DFT results

formula; space group; system; functional; calculated energy band gap [eV]
monoclinic ordered Mg0.25Zn0.75S0.75Se0.25; #8; -; DD-r²SCANH; 3.71
rhombohedral NiCdF6 (nickel cadmium fluoride); #148; -; PBEsol+U; 1.95
rhombohedral ordered Cd0.75Zn0.25S; #166; under 12 GPa pressure; SCAN+rVV10; 0.46
Ca2LaAg2Al7; R-3m; -; r2SCAN; 0.00